Simulation summary

Compound & Space group & Method & Result \\
\hline
KMnO8Sn3 & Cm & r2SCAN+U & electric field gradient (EFG) V$_{zz}$ at potassium nuclei 2.11 ×10²¹ V/m²; EFG asymmetry parameter η at the K site 0.81; K quadrupolar coupling constant C$_Q$ (absolute value) 3.07 MHz; position of the highest-frequency peak in the potassium NQR spectrum 1.70 MHz; electric field gradient (EFG) V$_{zz}$ at manganese nuclei 7.55 ×10²¹ V/m²; EFG asymmetry parameter η at the Mn site 0.03 \\
Zn$_7$Fe & Fm$\bar{3}$m, cubic & r2SCAN meta-GGA & electric field gradient (EFG) V$_{zz}$ at iron nuclei 0.00 ×10²¹ V/m² \\